Calculated properties

formula; symmetry; method; remark; net magnetization [μB/atom]
ordered Cd0.5Zn0.5O; Pna21, orthorhombic; r2SCAN+rVV10; -; 0.00
KO6Sc4; P21/m, monoclinic; r²SCAN; -; 0.00
Co2MnN3; Cc; r²SCAN; -; 0.00
PdPt5; P4/mmm, tetragonal; r²SCAN; the magnetic order is undecided; 0.23
KNb7O19Pd; Pc, monoclinic; r²SCAN; -; 0.00
ThCo3; P63/mmc; r²SCAN; -; 0.67
BiMn7O12; C2/m, monoclinic; HSE; the magnetic order is undecided; 1.40
Mg7PbS8; F-43m, cubic; HSE; -; 0.00
BS; C2/m, monoclinic; rev-vdW-DF2; -; 0.00
Se3SrTe; Pnma, orthorhombic; r2SCAN+rVV10; -; 0.00
AlCd4InMg12Se18Tl2; P1, triclinic; r²SCAN; -; 0.00
Ba16CuMo8O48Y7; I4mm, tetragonal; r2SCAN+U; the magnetic order is undecided; 0.00
AlCsLi2O3; Ama2, orthorhombic; r²SCAN; -; 0.00
ScV7O19; P63mc; r²SCAN; -; 0.00
Ca2Cd5Cl2H2Hg5O12; R3m, rhombohedral; HSE06+D3; -; 0.00
As8Au2CuLa4; C2, monoclinic; r²SCAN; -; 0.00
VO2; P4/nmm; r²SCAN; -; 0.00
B2O6Zn3; P-1, triclinic; r²SCAN; -; 0.00
Cu17O18; P-1; r2SCAN+U+rVV10; -; 0.00
H2Lu2O6Sc2Se; R3m, rhombohedral; vdW-DF-cx; -; 0.00
GeS4SeZr2; P21/m, monoclinic; HSE; -; 0.00
As2S7Sr10; P21/c, monoclinic; r²SCAN; -; 0.00
Cs8NbMo3O16; P-1; r2SCAN+U; -; 0.00
Cs12Pd5C10; R-3; r²SCAN; -; 0.00